DFT results

triclinic TcNa4O5 [P-1, No. 2]
functional: r2SCAN shifted to the HSE06 gap
refractive index at long wavelengths: 2.18
electronic permittivity: 4.77
refractive index at 589 nm: 2.29
birefringence at long wavelengths: 0.212
birefringence at 589 nm: 1.395
onset of direct absorption at 1 per μm: 1.89 eV

monoclinic Tl2(C2H2O4)(C2O4) [P2_1/c, No. 14]
functional: r2SCAN+rVV10 shifted to the HSE06 gap
refractive index at long wavelengths: 1.83
electronic permittivity: 3.37
refractive index at 589 nm: 1.87
birefringence at long wavelengths: 0.139
birefringence at 589 nm: 0.151
Abbe number: 29